Within r2SCAN, PdSbAs in Pmn2_1, #31 (+1.6% isotropic strain within the (001) plane) is found to have a volume of 21.8 Å³ per atom. Cs2GeCl5I in I4mm, #107 was studied in DD-r2SCANH, where its theoretical band gap equals 3.61 eV. NiTaO4 in F222 (on the lattice of FeTaO4) was studied in PET-OMat-S (machine-learned potential), where its highest zone-centre vibration of the computed cell equals 857.4 cm⁻¹. Mn2NiSn in F-43m was studied in r2SCAN (remark: not the ground state), where its theoretical band gap equals 0.00 eV. Within PBEsol, CuIrS2 in P2_1/m, #11 is found to have a volume of 17.9 Å³ per atom. Within HSE06, Co2PtNiAlSi in I2_12_12_1, #24 (-0.5% isotropic strain within the (100) plane) is found to have a theoretical band gap of 0.00 eV. Within vdW-DF-cx, Au2GaAlSe4 in I-42m, #121 is found to have a formation energy of -0.25 eV per atom. HgHfCl6 in R-3 (+3% uniaxial strain along [0001]) was studied in PBEsol, where its theoretical smallest direct gap equals 2.118 eV.